First-principles data

Q: What does PBEsol give for Mn3Ni3AsP2 (P-6) (-1.2% biaxial strain in the (0001) plane)?
A: The volume is 11.3 Å³/atom.

Task: estimate the SevenNet-0 (machine-learned potential) result for cobalt aluminide (R-3m) (+1.5% uniaxial strain along [11-20], other dimensions held).
Answer: energy relative to the unstrained structure 2.223 meV atom⁻¹ and uniaxial stress σ (positive in tension) 3.659 GPa

Task: estimate the MACE-MPA-0 (machine-learned potential) result for Chevrel-phase NaMo6Se8 (+3% biaxial strain in the (10-10) plane).
Answer: energy relative to the unstrained structure 7.842 meV atom⁻¹ and average in-plane normal stress (+ tensile, − compressive) 1.832 GPa

Task: estimate the RPBE result for Co2PtNi (P4/mmm).
Answer: heat of formation -0.07 eV per atom

Q: What does LDA give for InAl2B3N6 (Amm2)?
A: The me* is 0.50 m_e.

Task: estimate the r²SCAN result for Pt6GeSi2 (P-6) (+2% uniaxial strain along [0001]).
Answer: density of states within about 0.2 eV of the Fermi energy 0.203 states/eV per atom, energy relative to the unstrained structure 1.723 meV atom⁻¹ and uniaxial stress σ (positive in tension) 1.954 GPa

Task: estimate the LDA result for SnGaGe2 (Pmm2).
Answer: heat of formation 0.14 eV per atom

Q: What does PBE give for bismuth scandate (R-3c)?
A: The heat of formation is -2.26 eV per atom.

Q: What does MACE-MPA-0 (machine-learned potential) give for Ca3GeSe4 (Pmmm)?
A: The lowest zone-center optical phonon frequency (negative if imaginary) is -113.4 cm-1.

Q: What does PBEsol give for Pb2ZrSnO6 (Fm-3m) (at 2.5 GPa)?
A: The volume is 13.6 Å³/atom.

Q: What does PBEsol give for magnesium oxide (R-3m) (+1.5% biaxial strain in the (0001) plane) (remark: doubtful)?
A: The hole effective mass mh* harmonically averaged over directions is 1.242 m_e.

Q: What does PBEsol give for MgSnO2 (Pmn21)?
A: The heat of formation is -1.77 eV per atom.